| Crystal | System | Functional | Remark | Result |
|---|---|---|---|---|
| hydroxylated HfO2(-111) of the monoclinic phase, with 2.3 terminal and 2.3 bridging OH groups per nm² | reaction O-AlEt2* + H2O → O-AlEt(OH)* + C2H6 (co-reactant's ligand exchange; following O-H* + AlEt3 → O-AlEt2* + C2H6; the grafted Al is bonded to one O and one OH of the surface), cell area 1.31 nm² | r²SCAN+rVV10 | charges from the smooth valence density | net charge on the reacting Al atom from Bader analysis of the transition state 2.38 e; net charge on the reacting C atom from Bader analysis of the transition state -0.56 e; net charge on the reacting O atom from Bader analysis of the transition state -1.25 e; net charge on the reacting H atom from Bader analysis of the transition state 0.43 e |
| β-Si3N4(0001) functionalized with 6.0 NH2 and 6.0 NH per square nanometer | reaction N-AlMeCl* + N2H4 → N-AlCl(NHNH2)* + CH4 (co-reactant's ligand exchange; following N-H* + AlMe2Cl → N-AlMeCl* + CH4; the grafted Al is bonded to one N and two NH2 of the surface), cell area 1.50 nm² | r²SCAN+rVV10 | charges from the smooth valence density | net charge on the reacting Al atom from Bader analysis of the transition state 2.44 e; net charge on the reacting C atom from Bader analysis of the transition state -0.44 e; net charge on the reacting N atom from Bader analysis of the transition state -1.05 e; net charge on the reacting H atom from Bader analysis of the transition state 0.37 e |